When PuGd2O6 (Immm, no. 71) is calculated with DFT-r2SCAN, the dNN(Pu–O) is 2.13 Å and the dNN(Gd–O) is 2.32 Å.
We ran DFT-r2SCAN on IrNi15Ge4 (P4/mmm, no. 123) and found that its Ni-3d N(EF) per eV per Ni atom is 0.81, its Ir-5d N(EF) per eV per Ir atom is 1.06, its Ge-4s N(EF) per eV per Ge atom is 0.028 and its Ge-4p N(EF) per eV per Ge atom is 0.14.